crystal	symmetry	case	theory	calculated energy gap [eV]
rhombohedral La2Ge2Se	R-3m	[0001], [11-20] shear strain component = +0.75%	HSE12	0.00
monoclinic ordered In0.2Al0.8P	Cm	-	DSH	2.55